According to HSE06-D3(BJ)//r2SCAN+rVV10, the ligand transfer F* + Hacac → acac* + HF, which hands acac to the added Ga atom (originally bonded to 6 F) on (01-12) GaF3 with one additional GaF3 unit (2.01 nm² cell) (remark: not checked against measurements) has an adsorption energy of the reactant in the initial state, negative when bound of -1.98 eV, a reaction energy from the separated reactants to the adsorbed products, before desorption of -0.87 eV and a ΔE_rxn (separated reactants → separated products, lowest-energy surface configuration found) of -0.75 eV.
At the r2SCAN+rVV10 level, the band of the wag of CH2 bonded to C and Ru (2 modes per cell) at the reacting site after the step Ru(dmbd)(CO)3 → Ru(dmbd)(CO)2* + CO* (dmbd = 2,3-dimethylbutadiene) on W(110) (clean) (1.1 nm² cell) (remark: not checked against measurements; the product may have lower forms) shows an infrared intensity I⊥ (per cell, field perpendicular to the surface plane) of 0.1 km/mol.
According to ωB97M-V/SMD//B3LYP-D4 with 12 explicit outer waters plus a DLPNO-CCSD(T) correction found without them, the aqueous acid–base equilibrium [Sn(C6H4O2)(H2O)2] ⇌ [Sn(C6H4O2)(OH)]⁻ + H⁺ + H2O (ligand, in any protonation state: catecholate) (remark: the same calculation in ωB97M-V/SMD missed its lab check; the method's mean absolute error on like measurements is 1.9 log units) has a pKa value at 25 °C of 6.1.
According to ωB97M-V/C-PCM//B3LYP-D4, the aqueous cleavage of the Si-Si bond of Si(OH)F-Si on an edge of a ten-atom cage cut from silicon and capped with H, as on a (100) face (a cluster model of silicon) by acid hydrolysis with H3O⁺ (3 further explicit waters, etchant at 1 mol/L, a second alternative to the lowest path found, direct path with no adduct) (remark: this method missed its lab check; probably too high, as the hydronium must stay beside the bond) has a Gibbs energy of activation at 25 °C taken as the largest increase from the reactants or any preceding minimum of 153.3 kJ mol⁻¹.
According to PBE0-D3(BJ) on r2SCAN+rVV10 geometries, one HF molecule in amorphous GeSe2 (at one cell's bottleneck, centred 2.47 Å from the nearest atom of the undisturbed glass, closest contact H to Se 2.36 Å) (remark: not checked against measurements; a learned potential made the glass; what the saddle joins is unconfirmed; the top is approximate, as no saddle converged) has an ETS − E_gas for permeation (TS: highest point of the easiest path through the glass, gas: free-gas reference state) of 0.01 eV and a migration energy Em (deepest site to the peak of the lowest-barrier path across the glass) of 0.50 eV.
According to r2SCAN ΔSCF on r2SCAN+rVV10 geometries, a C atom (bonded to 2 H and 2 C; one of 2 alike) of intact adsorbed BuOH on Mo(110) with half a monolayer of O adsorbed at three-fold hollows in a (2×1) pattern (coverage 0.89 per nm²) (remark: not checked against measurements; the hole is probably overscreened in this small cell) has a core-level C 1s binding-energy shift (relative to C bonded to 2 H and 2 C in gaseous BuOH, a mean over 2 such atoms, after adding the adsorbate-free surface's work function) of -0.23 eV and a final-state (screening) part of the C 1s shift (relative to C bonded to 2 H and 2 C in gaseous BuOH, a mean over 2 such atoms, after adding the adsorbate-free surface's work function) of -1.44 eV.
At the transition-state theory on rev-vdW-DF2//r2SCAN+rVV10 level, the etch step *Ta + *OH + HF(g) + H2O(g) → *Ta-F + H2O(g) + H2O(g) (HF turning OH into H2O, with H2O as the proton's relay) on amorphous Ta2O5 slab terminated with OH at an areal density of 4.7 nm⁻² (at a site with one Ta that starts bonded to O at 1.88, O at 1.89, O at 1.90, O at 1.91 and O at 2.05 Å, 1.27 nm² cell) (remark: not checked against measurements; one patch of a glass that a learned potential made; the products lie above the transition state; the saddle may be that of another motion; the surface is metastable, as it has a lower form) shows a decadic logarithm of the barrier-crossing rate constant in s⁻¹ from the adsorbed state at 25 °C of 5.2, a decadic logarithm of the barrier-crossing rate constant in s⁻¹ from the adsorbed state at 250 °C of 8.0 and a decadic logarithm of the barrier-crossing rate constant in s⁻¹ from the adsorbed state at 600 °C of 9.5.
At the HSE06 ΔSCF on r2SCAN+rVV10 geometries level, a surface Hf atom (bonded to 5 O and N, and to O of the adsorbate; 1.2 Å below the adsorbate-free surface's top heavy atom) beside intact adsorbed HCOOH on aminated m-HfO2(001) surface with bridging NH2 and bridging OH coverages of 3.8 and 3.8 nm⁻², respectively (coverage 0.95 per nm²) (remark: its lab check passed, but had no case like this; the surface is metastable, as it has a lower form; at best metastable, as a reacted form is lower; less sure for a transition metal in a compound) shows a Hf 4f7/2 binding energy shift relative to the substrate peak of -0.08 eV.
At the optB88-vdW//rev-vdW-DF2 level, the reaction HfCp2Cl2* + SiCl3* → HfCp2Cl* + SiCl4* on Si-terminated HfSi(210) (axes b < c < a) (remark: the same calculation in rev-vdW-DF2 missed its lab check; only an estimate, as no saddle converged; further bonds break past the saddle; the top lies below the separated reactants or products) shows a transition-state energy relative to the separately adsorbed reactants of 1.40 eV.
At the transition-state theory with Eckart tunneling on ωB97M-V//ωB97X-D3(BJ) level, the gas-phase oxidative addition Ru(Me-amd)2(CO) + Si2H6 → Ru(Me-amd)2(SiH3)2(CO) (Me-amd: N,N'-dimethylacetamidinate) (remark: this method missed its lab check on rates; overstated, as the saddle lies below the reactants; may be far slower at low pressure) shows a log₁₀ of the rate coefficient in cm³ molecule⁻¹ s⁻¹ at 100 °C in the high-pressure limit of -12.9, a log₁₀ of the rate coefficient in cm³ molecule⁻¹ s⁻¹ at 200 °C in the high-pressure limit of -13.4, a log₁₀ of the rate coefficient in cm³ molecule⁻¹ s⁻¹ at 300 °C in the high-pressure limit of -13.7 and a log₁₀ of the rate coefficient in cm³ molecule⁻¹ s⁻¹ at 400 °C in the high-pressure limit of -13.9.
At the r2SCAN ΔSCF on r2SCAN+rVV10 geometries level, a Cl atom (bonded to In, and to Ir of the surface; one of 2 alike) of intact adsorbed InCl3 on Ir(111) slab with a p(2×2) array of O adatoms in threefold fcc positions (¼ monolayer) (coverage 0.98 per nm²) (remark: its lab check passed, but had no case like this; partly dissociated, with a bond stretched by over 18%) shows a binding energy of the Cl 2p3/2 photoemission line (zero at the Fermi level, calibrated using one measured line) of 197.44 eV.
At the HSE level, Mn on Ti's site in tetragonal PbTiO3 [P4mm] (remark: less sure for a partly filled d or f shell; a charge may not be stable; the host's gap is unsure; this method missed its lab check) shows a (2-/3-) defect level above the top of the valence band of 2.91 eV and a (2-/3-) defect level below the bottom of the conduction band of 0.21 eV.
According to HSE06 on r2SCAN geometries, an O atom (bonded to 1 In and 3 Zn; 2.96 Å from the defect) at an O vacancy (charge +2; the missing O was bonded to 4 In; nearest metals In at 2.3 Å, In at 2.5 Å, In at 2.7 Å, In at 2.8 Å and Zn at 3.1 Å) in amorphous In-Zn oxide (In:Zn = 1:1) (remark: such values missed their lab check; a learned potential made the glass; includes a lasting rearrangement of the glass) has a ¹⁷O quadrupole coupling C_Q (eQV_zz/h) of 2.49 MHz.
At the r2SCAN on r2SCAN+rVV10 geometries level, a surface O atom (bonded to H and Si, and to Al of the adsorbate; donating an H bond to O; level with the adsorbate-free surface's top heavy atom) beside the adsorbed product of the step O-H* + AlMe3 → O-AlMe2* + CH4 on α-quartz SiO2(10-10) with 7.6 vicinal silanols per nm² (coverage 0.76 per nm²) (remark: the product may have lower forms) shows a ground-state QTAIM charge of O of -1.57 e and a QTAIM charge of O in the presence of the core hole, including the hole's charge of -0.92 e.
According to r²SCAN, substitutional N on an O site near the amorphous SiO2/amorphous InGaZnO4 interface (3.0 Å into the amorphous InGaZnO4 from interface 1, at a site bonded to 1 Ga + 1 In + 2 Zn) (remark: one site in one model; includes a wider rearrangement of the stack; not converged with the cell's size; an unsure charge correction; its depth differs with its charge; the same calculation in HSE06 missed its lab check) has an effective Hubbard correlation energy U of the defect at charge +4 of -0.68 eV, an effective Hubbard correlation energy U of the defect at charge +3 of -0.07 eV and an effective Hubbard correlation energy U of the defect at charge +2 of -1.23 eV.
According to r2SCAN on r2SCAN+rVV10 geometries, the adsorbed product of the step O-H* + Ti(NMe2)4 → O-Ti(NMe2)3* + HNMe2 on (0001) surface of 4H-SiC with every top-layer Si atom terminated by a single OH (coverage 1.02 per nm²) (remark: an idealized termination; the product may have lower forms) has a vacuum level with the adsorbate relative to that of the adsorbate-free surface of -0.77 eV.
According to r²SCAN, an O atom (bonded to 1 In and 3 Ga; 2.65 Å from the defect) at an O vacancy holding one H (charge -1; as H on metal; the missing O was bonded to 3 In and 1 Ga; nearest metals Ga at 1.9 Å, In at 2.4 Å, In at 2.6 Å, In at 2.7 Å and In at 3.1 Å) in amorphous In-Ga oxide (In:Ga = 1:1) (remark: such values missed their lab check; a learned potential made the glass; it may ionize in a larger cell; metals trap two of the electrons, and in HSE06 such forms are almost never as stable as charge +1; includes a lasting rearrangement of the glass) has a ¹⁷O quadrupole coupling C_Q (eQV_zz/h) of -1.58 MHz and a quadrupolar asymmetry of 0.12.
At the r2SCAN + Kubo-Greenwood on PBEsol geometries level, fluorine atoms inserted at random interstitial positions in cubic Nb [Im-3m, #229] (6.0 per 100 lattice sites, atoms at rest, averaged over directions) (remark: not checked against measurements) shows a residual electrical resistivity of 34.6 μΩ cm and a residual resistivity per unit defect concentration of 5.8 μΩ cm per % of sites.
At the PBEsol on HSE06 geometries level, the Zr–Si complex (Zr_Al–Si_Al) in AlN (charge 0, spin 1, about C1 symmetry) shows an integrated spin density summed over all Al sites of 0.50 electrons, an integrated spin density summed over all N sites of 0.53 electrons, an integrated spin density summed over all Si sites of 0.03 electrons and an integrated spin density summed over all Zr sites of 0.94 electrons.
At the ωB97M-V/SMD//B3LYP-D4 with no outer waters level, the aqueous conversion of [Hf(C3H4O3)(H2O)6]²⁺ (dodecahedral, singlet, ligand bound by 1 alcohol O and 1 carboxyl O) to [Hf(C3H5O3)(OH)(H2O)4]²⁺ (pentagonal bipyramidal, singlet, ligand bound by 1 alcohol OH and 1 carboxyl O, protonated at coordinated alcohol O) (balanced by liquid water; ligand, in any protonation state: L-lactate) (remark: not checked against measurements) shows a ΔG° at 25 °C of -4.7 kJ mol⁻¹.
According to harmonic transition-state theory on rev-vdW-DF2, SiI3* → SiI2* + I* on Si/Ti-terminated Ti5Si3(0001) (remark: this method missed its lab check on barriers; the program warned about an electronic state; the barrier may be far too high, as the path may not begin at the reactant's lowest pose; no saddle, as the path falls straight to the products; further bonds break past the saddle) has a 200 °C forward rate constant, log10(k/s⁻¹) of 9.8, a 300 °C forward rate constant, log10(k/s⁻¹) of 10.4, a 400 °C forward rate constant, log10(k/s⁻¹) of 10.8 and a log10 of the reverse reaction rate per site in s⁻¹ at unit coverages and 300 °C of -2.3.
At the r²SCAN level, a Ga atom (bonded to 4 O; 2.93 Å from the defect) at interstitial H (charge -1; as a hydroxyl; nearest metals Zn at 2.4 Å, Ga at 2.5 Å, Ga at 2.6 Å, Zn at 2.6 Å and Ga at 2.9 Å) in a-Ga-Zn-O (cation ratio Ga:Zn = 1:1) (remark: not checked against measurements; a learned potential made the glass; metals trap two of the electrons; without the cell's charged background, about 0.2 eV higher per unit of positive charge; with the core hole its sign may differ) shows a ΔEB(Ga 1s, initial state) with respect to the pristine-film Ga average of -0.08 eV and a ΔEB(Ga 1s, initial state) with respect to the same site in the defect-free cell of 0.02 eV.
At the r2SCAN on PBEsol geometries level, randomly placed Mo atoms on Si sites in MoSi2 [I4/mmm] (5.8 per 100 lattice sites, or 9% of the Si sites, begun with parallel moments) (remark: run without spin, though such a defect may be magnetic; this functional tends to overestimate metals' moments; relaxed without spin) shows a N(EF) of 0.23 states/(eV atom).
According to r2SCAN+rVV10, the reaction SiH3* + H* → SiH4(g) (recombinative desorption) at an adatom and the nearest rest atom (N-SiH3 and In-H) on otherwise H-covered InN(0001)-2×2 with N adatoms (1.30 nm² cell) (remark: the reference surface relaxed to a lower form) has a R(Si-H) in the transition-state geometry, new bond of 1.50 Å, a TS bond length of the N–Si bond that is cleaved of 2.76 Å, a TS bond length of the In–H bond that is cleaved of 2.87 Å and a lower bound on the imaginary frequency of the transition state of 44 1/cm.
At the r2SCAN+rVV10 level, an O-vacancy center near the interface of a nitrided SiO2 gate dielectric on polar-oriented 4H-SiC (0.6 Å into the amorphous SiO2 from interface 2, the C face, (000-1), of 4H-SiC against nitrided SiO2, total charge 0, reaction: Si-C + H2O → Si-OH + H-C) (remark: one path at one site in one model; an end point may not be fully relaxed; may include a change elsewhere in the stack; not checked against measurements) shows a transition-state energy relative to the isolated neutral site and gas-phase H2O of 0.97 eV and a final-state energy relative to the isolated neutral site and gas-phase H2O of -0.99 eV.
According to r2SCAN+rVV10, the reaction W-O + H2 → W-H + H-O of one molecule with one W-O bond in amorphous-phase WO3 (at one 1.83 Å bond picked as typical, with the attacked W bonded to 6 O, and the leaving O to 2 W at an angle of 112° to the bond) (remark: this method missed its lab check on reaction energies; a learned potential made the glass; its cells are open ones, with large voids; the search is unsure in glasses with a metal; reducing the cations instead may be far more favourable; the attacked bond doesn't fully break) has a ΔEr with respect to the isolated gas molecule and the empty glass host (exothermic if < 0) of 0.83 eV.
According to ωB97M-V//ωB97X-D3(BJ), the gas-phase reaction WOF4 + CH3CH2OH → WO(CH3CH2O)F3 + HF (remark: this method missed its lab check on transition metals' reaction enthalpies) has an enthalpy of reaction at 298 K of 1.2 kJ mol⁻¹, a free enthalpy of reaction ΔrG at 100 °C and 1 bar of 7.4 kJ mol⁻¹, a free enthalpy of reaction ΔrG at 200 °C and 1 bar of 9.9 kJ mol⁻¹, a free enthalpy of reaction ΔrG at 300 °C and 1 bar of 12.3 kJ mol⁻¹ and a free enthalpy of reaction ΔrG at 400 °C and 1 bar of 14.7 kJ mol⁻¹.
At the harmonic transition-state theory on rev-vdW-DF2 level, the dissociation of adsorbed Al(CH3)2Cl into adsorbed Al(CH3)2 and Cl on CH3-precovered Al/Co-terminated CoAl(110) (6.6 CH3/nm²) (0.91 nm² cell) (remark: this method missed its lab check on clean surfaces' barriers; the layer rearranges into a higher form than its reference, and a lower one may exist; an adsorbed state may be short-lived; the barrier may be too high, as the path starts above the reactants' lowest state; the saddle has no imaginary mode on a rigid slab) shows a 200 °C forward rate constant, log10(k/s⁻¹) of 3.9, a 300 °C forward rate constant, log10(k/s⁻¹) of 5.4, a 400 °C forward rate constant, log10(k/s⁻¹) of 6.5 and a log10 of the reverse reaction rate per site in s⁻¹ at unit coverages and 300 °C of 5.7.
According to PBEsol on rescaled r2SCAN geometries, a freestanding (100) thin film (t = 1.1 nm) of tetragonal CuAl2 [I4/mcm, #140] (11 atomic layers, both faces Al-terminated and cut 1.09 Å above the next Al layer, with 3.5 H atoms/nm² adsorbed in an ordered layer on the top face, 300 K, current along [010]) (remark: not checked against measurements; partly reconstructed from the ideal cut) has a ballistic conductance per unit width of 9.84 G₀/nm, a ballistic Landauer conductance per cross-sectional area G/A of 0.692 ×10¹⁵ S/m², a (G_bal/A)/(G_bal/A)_bulk of 0.725, a relative conductivity σ/σ_bulk (constant-τ approximation, same τ for both) of 0.545 and a fraction of the adsorbate-free film's ballistic conductance along the same lattice direction of 0.774.
According to rev-vdW-DF2, Ag at the coincidence interface of Mo(110) with two sheets of graphene (one solute atom per 1.12 nm², matched at 16:22 surface cells, rotated by 6.2°, graphene strained by -0.1% and -2.6%) (remark: the same calculation in r2SCAN missed its lab check; an idealized interface, with no sites tried inside the graphene) has a change in ideal work of separation per segregant atom, Rice-Wang thermodynamic model, segregant on the Mo fracture surface (negative if embrittling) of -0.56 eV.
According to HSE06 on r2SCAN geometries, a primary knock-on gallium atom in InGaAs2 (CuAu-ordered zinc blende structure, bonded to 4 As, 144-atom cell at 0 K, kicked along [-0.75 1 0.93], 65° from pointing at a bonded neighbour, on a line that passes 2.0 Å from the In atom 3.6 Å ahead, one trajectory after a recoil of 8.29 eV) (remark: not checked against measurements) has an E_stored (relaxed defect configuration) of 4.89 eV.
At the optB88-vdW//rev-vdW-DF2 level, the conversion of adsorbed CH3C(O)CHCCCH and adsorbed oxygen into adsorbed CH2C(O)CHCCCH and adsorbed OH on Rh(100) (remark: not checked against measurements) shows a reaction energy relative to isolated adsorbed species, without coadsorbate interactions of -0.18 eV.